First-principles data

[RPBE//rev-vdW-DF2] CH3C(C)CH(ads) on Ru(10-15) (remark: the same calculation in rev-vdW-DF2 missed its lab check): formation energy w.r.t. CH4(g) + H2(g) = 3.89 eV
[optB88-vdW//rev-vdW-DF2] cyclo[CH2CH2CHCHCH](ads) on Mo(321) (remark: the same calculation in rev-vdW-DF2 missed its lab check): formation energy w.r.t. CH4(g) + H2(g) = 3.15 eV